First-principles data

| formula | space group | theory | E_form [eV atom⁻¹] | measured |
|---|---|---|---|---|
| MgK2Br4 | Cmmm | r2SCAN+rVV10 | -1.8 | - |
| As2O3 | Fdd2 | r2SCAN+D4 | -1.2 | As2O3 (claudetite, P21/c): formation enthalpy -157.2 kcal/mol |
| Li7Co3O10 | C2/m | r2SCAN+U | -1.6 | - |
| InCs5Te4 | I-4 | r2SCAN+rVV10 | -1.1 | - |
| SrAs | P-62m | r2SCAN+rVV10 | -1.3 | - |
| K2SeBr2Cl4 | I4/m | HSEsol | -1.1 | - |
| MnRb2Cl5 | Cmc21 | r2SCAN+U+rVV10 | -1.8 | - |
| Cs2S2O6 | P63mc | DFT (r2SCAN) | -1.8 | - |
| SrSeS | Ima2 | r2SCAN+rVV10 | -1.6 | - |
| VCsBr3 | P63/mmc | DFT (PBE) | -1.3 | - |
| SrSO4·2H2O | C2/c | r2SCAN+rVV10 | -1.8 | - |
| Be4OF6 | C2 | r2SCAN+rVV10 | -3.4 | - |
| TlCs3Br6 | R-3c | r2SCAN+rVV10 | -1.5 | - |
| CrReB | Ima2 | DFT (r2SCAN) | -0.3 | - |
| ZnKN | P-6m2 | DFT (r2SCAN) | 0.0 | - |
| Li47N11Te7 | Cm | DFT (r2SCAN) | -0.7 | - |
| AlBeAuNb5 | Fmmm | DFT (r2SCAN) | -0.2 | - |
| MnVO7S | P21 | r2SCAN+rVV10 | -2.0 | - |
| PtMnSe3 | C2/m | r2SCAN+rVV10 | -0.4 | - |
| L12 VAl3 | Pm-3m | DFT (r2SCAN) | -0.2 | VAl3 (ξ, I4/mmm): formation enthalpy -110 kJ/mol, or -0.286 eV/atom |
| BaSrHf2N4 | P4mm | r2SCAN+rVV10 | -1.6 | - |
| brownmillerite Sr2In2O5 | Ima2 | DFT (r2SCAN) | -2.4 | - |
| CsCl5 | I4/mmm | r2SCAN+rVV10 | -0.9 | - |
| Sn2Pt2MnNb | I-42d | DFT (PBE) | -0.4 | - |